crystal  symmetry  case  method  remark  result
PbCd4Se5  Imm2  -3% uniaxial strain parallel to [001]  DFT-r2SCAN  doubtful  hole mass (harmonic mean over directions) 3.023 m_e
C16H11BrO  P2_1/c  -  DFT (LDA)  -  hole mass (harmonic mean over directions) 4.683 m_e
HfSn2S5Se  Cm  -  rev-vdW-DF2  doubtful  hole mass (harmonic mean over directions) 0.370 m_e
Cs3K2AgSb2  R-3m  -2.4% biaxial strain parallel to (10-10)  DFT-PBEsol  doubtful  hole mass (harmonic mean over directions) 1.009 m_e
KAuCdS2  P2/c  -0.5% uniaxial strain parallel to [100]  DFT-r2SCAN  -  hole mass (harmonic mean over directions) 0.941 m_e; energy relative to the unstrained cell 0.077 meV/atom; uniaxial stress, positive in tension -0.123 GPa
ordered Sr0.5Ca0.5PdO3  Amm2  -2.4% uniaxial strain parallel to [010]  LAK  -  hole mass (harmonic mean over directions) 2.161 m_e
ordered Ga0.625Al0.375As  R3m  +1% [11-20] uniaxial strain, lateral dimensions fixed  DFT-r2SCAN  -  hole mass (harmonic mean over directions) 0.191 m_e; energy relative to the unstrained cell 0.944 meV/atom; uniaxial stress, positive in tension 1.413 GPa
BeCdHg4Zn2Te8  Cm  -  DFT-r2SCAN  -  hole mass (harmonic mean over directions) 0.119 m_e
BaAu2SnSeS3  P1  -  DFT-r2SCAN  -  hole mass (harmonic mean over directions) 0.508 m_e
Pb4SnSe2Te3  Imm2  +1.5% biaxial strain parallel to (010)  DFT-r2SCAN  -  hole mass (harmonic mean over directions) 0.143 m_e; energy relative to the unstrained cell 3.016 meV/atom; mean in-plane stress, positive in tension 1.063 GPa
ordered Ga0.5Al0.5P  P3m1  -  GLLB-SC  -  hole mass (harmonic mean over directions) 0.374 m_e
carbon dioxide  P4_2/mnm  P = 0.5 GPa  HSE06+D3  doubtful  hole mass (harmonic mean over directions) 3.079 m_e